{"formula": "orthorhombic FePTi(0 0 1) slab", "sg": "Pnma", "case": "6.7 Å film", "xc": "PBEsol+DMFT", "largest local d moment surviving at long times in the paramagnet [μB]": 1.212, "highest instantaneous on-site magnetic moment of the d electrons [μB]": 1.999, "quasiparticle mass enhancement factor m*/mb": 2.188}
{"formula": "tetragonal AuInPd2", "sg": "P4/mmm", "xc": "PBEsol+DMFT", "largest local d moment surviving at long times in the paramagnet [μB]": 0.000, "highest instantaneous on-site magnetic moment of the d electrons [μB]": 0.667}
{"formula": "trigonal CsFeMo2O8", "sg": "P-3", "xc": "PBEsol+DMFT", "remark": "not the ground state", "largest local d moment surviving at long times in the paramagnet [μB]": 4.646, "highest instantaneous on-site magnetic moment of the d electrons [μB]": 4.681}
{"formula": "rhombohedral Pd3Sn", "sg": "R-3m", "xc": "PBEsol+DMFT", "largest local d moment surviving at long times in the paramagnet [μB]": 0.011, "highest instantaneous on-site magnetic moment of the d electrons [μB]": 0.674, "quasiparticle mass enhancement factor m*/mb": 1.027}
{"formula": "D03 Fe3Si", "case": "Mn_Fe (next to 4 Fe and 4 Si), 4.17% Mn", "xc": "PBEsol+DMFT", "largest local d moment surviving at long times in the paramagnet [μB]": 2.308, "highest instantaneous on-site magnetic moment of the d electrons [μB]": 2.583}
{"formula": "tetragonal AlMnSi(0 0 1) slab", "sg": "P4/nmm", "case": "11.4 Å film", "xc": "PBEsol+DMFT", "largest local d moment surviving at long times in the paramagnet [μB]": 1.550, "highest instantaneous on-site magnetic moment of the d electrons [μB]": 2.354, "quasiparticle mass enhancement factor m*/mb": 3.270}
{"formula": "tetragonal AlCr2Mn3(1 1 0) slab", "sg": "P4/mmm", "case": "7.9 Å film", "xc": "PBEsol+DMFT", "largest local d moment surviving at long times in the paramagnet [μB]": 2.703, "highest instantaneous on-site magnetic moment of the d electrons [μB]": 3.135}
{"formula": "tetragonal Ga2NiRh3", "sg": "P4/mmm", "xc": "PBEsol+DMFT", "largest local d moment surviving at long times in the paramagnet [μB]": 0.654, "highest instantaneous on-site magnetic moment of the d electrons [μB]": 1.195}
{"formula": "tetragonal Ni2Sb2Sr(1 0 0) slab", "sg": "P4/nmm", "case": "4.5 Å film", "xc": "PBEsol+DMFT", "largest local d moment surviving at long times in the paramagnet [μB]": 0.151, "highest instantaneous on-site magnetic moment of the d electrons [μB]": 0.982, "quasiparticle mass enhancement factor m*/mb": 1.370}
{"formula": "tetragonal InRuSc", "sg": "I4mm", "xc": "PBEsol+DMFT", "largest local d moment surviving at long times in the paramagnet [μB]": 0.058, "highest instantaneous on-site magnetic moment of the d electrons [μB]": 1.472}
{"formula": "RuTi3Zn2", "case": "film with its surfaces parallel to the (101) planes, about 9 Å thick ({310} on the underlying cubic axes)", "xc": "PBEsol+DMFT", "largest local d moment surviving at long times in the paramagnet [μB]": 0.591, "highest instantaneous on-site magnetic moment of the d electrons [μB]": 1.839, "quasiparticle mass enhancement factor m*/mb": 1.308}
{"formula": "orthorhombic MoNiP(0 0 1) slab", "sg": "Pnma", "case": "10.4 Å film", "xc": "PBEsol+DMFT", "largest local d moment surviving at long times in the paramagnet [μB]": 0.258, "highest instantaneous on-site magnetic moment of the d electrons [μB]": 1.815, "quasiparticle mass enhancement factor m*/mb": 1.215}
{"formula": "orthorhombic B4Cr2Mn", "sg": "Immm", "xc": "PBEsol+DMFT", "largest local d moment surviving at long times in the paramagnet [μB]": 1.072, "highest instantaneous on-site magnetic moment of the d electrons [μB]": 2.133, "quasiparticle mass enhancement factor m*/mb": 2.139}
{"formula": "tetragonal FePt2(1 0 1) slab", "sg": "I4_1/amd", "case": "7.6 Å film", "xc": "PBEsol+DMFT", "largest local d moment surviving at long times in the paramagnet [μB]": 2.984, "highest instantaneous on-site magnetic moment of the d electrons [μB]": 3.095}
{"formula": "triclinic AsFeHLiO5", "sg": "P-1", "case": "Br_O (site 4 of 5), 1 in 20", "xc": "PBEsol+DMFT", "remark": "not the ground state", "largest local d moment surviving at long times in the paramagnet [μB]": 4.766, "highest instantaneous on-site magnetic moment of the d electrons [μB]": 4.788}
{"formula": "Nb3VTe8", "sg": "R-3m", "xc": "PBEsol+DMFT", "remark": "not the ground state", "largest local d moment surviving at long times in the paramagnet [μB]": 1.980, "highest instantaneous on-site magnetic moment of the d electrons [μB]": 2.550}
{"formula": "tetragonal Co4Fe3", "sg": "I4/mmm", "case": "neutral Co_Fe (site 1 of 2), 35-atom cell", "xc": "PBEsol+DMFT", "largest local d moment surviving at long times in the paramagnet [μB]": 2.377, "highest instantaneous on-site magnetic moment of the d electrons [μB]": 2.659}
{"formula": "HfZrFe4", "sg": "F-43m", "case": "neutral Zr vacancy, 24-atom cell", "xc": "PBEsol+DMFT", "largest local d moment surviving at long times in the paramagnet [μB]": 1.203, "highest instantaneous on-site magnetic moment of the d electrons [μB]": 2.131}
{"formula": "monoclinic NiPdRh3", "sg": "Cm", "xc": "PBEsol+DMFT", "largest local d moment surviving at long times in the paramagnet [μB]": 0.290, "highest instantaneous on-site magnetic moment of the d electrons [μB]": 1.305, "quasiparticle mass enhancement factor m*/mb": 1.456}
{"formula": "antiperovskite Mn4N", "xc": "PBEsol+DMFT", "largest local d moment surviving at long times in the paramagnet [μB]": 3.868, "highest instantaneous on-site magnetic moment of the d electrons [μB]": 3.958}
{"formula": "triclinic Cr3Se4", "sg": "P-1", "xc": "PBEsol+DMFT", "largest local d moment surviving at long times in the paramagnet [μB]": 3.353, "highest instantaneous on-site magnetic moment of the d electrons [μB]": 3.585}
{"formula": "Hf3Rh2Co", "sg": "P4/mmm", "case": "Ir substituting for Rh, 25% Ir", "xc": "PBEsol+DMFT", "remark": "doubtful: the result may owe much to the strain of another method's geometry", "largest local d moment surviving at long times in the paramagnet [μB]": 0.563, "highest instantaneous on-site magnetic moment of the d electrons [μB]": 1.520}
{"formula": "monoclinic MgMnO2", "sg": "C2/m", "case": "neutral V_Mg, 32-atom cell", "xc": "PBEsol+DMFT", "largest local d moment surviving at long times in the paramagnet [μB]": 4.843, "highest instantaneous on-site magnetic moment of the d electrons [μB]": 4.858}
{"formula": "τ-MnAl", "sg": "P4/mmm", "case": "Sc substituting for Al, 1 in 16", "xc": "PBEsol+DMFT", "largest local d moment surviving at long times in the paramagnet [μB]": 2.540, "highest instantaneous on-site magnetic moment of the d electrons [μB]": 2.951}